Computed values

Formula, Space group, Case, Functional, Remark, Formation enthalpy [eV per atom], expt.
L12 Co₃Ta, "Pm3̄m, #221", -, r²SCAN, -, -0.08, -
TaSc₃O₇, "C222₁, #20", -, rSCAN, doubtful: it includes the strain energy of another functional's geometry, -3.58, -
lanthanum copper oxyselenide, "P4/nmm, #129", -, GGA-PBEsol, -, -2.05, -
LaGd3Pt4Bi4, P-43m, -, SevenNet-0+D3(BJ) (machine-learned potential), -, -1.02, -
BiSbSe₂S, "R3m, #160", -, PBE+D3(BJ), -, -0.34, -
HfSSe, "C2/m, #12", "freestanding sheet, 1-layer slab", LDA, doubtful: it includes the strain energy of another functional's geometry, -1.46, -
CuAgF₄, "P2₁/c, #14", "freestanding sheet, 1-layer slab", PBE+D3(BJ), -, -1.12, -
beta-germanium(IV) nitride, "P6₃/m, #176", -, BLYP, doubtful: it includes the strain energy of another functional's geometry, 0.15, Ge3N4 (phase not stated): formation enthalpy -63 kJ/mol
CuCr2S4, Fd-3m, -, LDA, doubtful: it includes the strain energy of another functional's geometry, -0.71, -
Ga₇AsSb₆, "R3m, #160", -, LDA, doubtful: it includes the strain energy of another functional's geometry, -0.16, -
Zn₂Mg₂S₃Se, "Pmm2, #25", -, GGA-PBEsol, -, -1.06, -
Ta₃HfSe₃O₅, "Pmm2, #25", -, MACE-MPA-0 (machine-learned potential), -, -2.05, -
monoclinic lithium metazirconate, -, -, GGA-PBE, -, -2.75, formation enthalpy -1760.2 kJ/mol (298.15 K)
hexagonal GaTe, P63/mmc, "sheet, 1 layer", PBE+D3, -, -0.31, -
ferrous selenide, "P4/nmm, #129", "freestanding sheet, 1-layer slab", PET-OMat-S (machine-learned potential), doubtful: it includes the strain energy of another functional's geometry, -0.28, -
rubidium hexafluorostannate(IV), "P3̄m1, #164", -, GGA-PBE, -, -2.75, -
Sr₄BaO₅, "Immm, #71", -, GGA-PBEsol, -, -2.76, -
scandium orthoaluminate, "R32, #155", -, LDA, doubtful: it includes the strain energy of another functional's geometry, -3.72, -
GaInO₃, "Pna2₁, #33", -, LDA, doubtful: it includes the strain energy of another functional's geometry, -2.04, -
Cd₂Zn₃S₄Se, "Cm, #8", -, LDA, doubtful: it includes the strain energy of another functional's geometry, -0.74, -
IrCdSr₃O₆, "R3̄c, #167", -, r²SCAN, doubtful: it includes the strain energy of another functional's geometry, -2.20, -
niobium(IV) selenide, "P6₃/mmc, #194", "freestanding sheet, 1-layer slab", rVV10, doubtful: it includes the strain energy of another functional's geometry, -0.68, -
In₂PAs, "I4̄2d, #122", -, GGA-PBEsol, -, -0.21, -
PdCoSi₂, "P2₁, #4", -, GGA-PBE, -, -0.41, -
Os₂P₂NCl, "Pc, #7", -, GGA-PBE, doubtful: it includes the strain energy of another functional's geometry, 0.14, -
Zr₃HfCN₃, "P3m1, #156", -, WC, doubtful: it includes the strain energy of another functional's geometry, -1.60, -
BiSrBaSb₅, "P4/mmm, #123", -, GGA-PBEsol, -, -0.46, -
GeSi₂N₄, "Imma, #74", -, GGA-PBEsol, -, -0.73, -
Ni₅Pd₂IrSi₈, "Pm, #6", -, MACE-MPA-0 (machine-learned potential), -, -0.53, -
Ta3NbO10, Pm, -, GGA-PBE, -, -2.77, -
titanium(III) oxide chloride, "Pmmn, #59", "freestanding sheet, 1-layer slab", MACE-MPA-0 (machine-learned potential), doubtful: it includes the strain energy of another functional's geometry, -2.47, -
CaGeSi, R3m, -, GGA-PBE, -, -0.42, -